Calculated properties

crystal	system	method	remark	initial-state ΔBE(In 1s) vs. the In mean in the defect-free film [eV]	In 1s BE shift (initial state only, same atom, defective minus pristine) [eV]
amorphous InGaZnO4 quenched at 3 K/ps	In atom (bonded to 5 O and 1 H; to 6 O without the defect; 1.97 Å from the defect) at an O vacancy holding one H (charge +1; as H on metal; the missing O was bonded to 2 In and 1 Zn; nearest metals Zn at 2.1 Å, In at 2.1 Å, In at 2.1 Å, Ga at 3.0 Å and Zn at 3.5 Å)	r²SCAN	not checked against measurements; a learned potential made the glass; without the cell's charged background, about 0.2 eV higher per unit of positive charge; with the core hole its sign may differ	0.59	0.49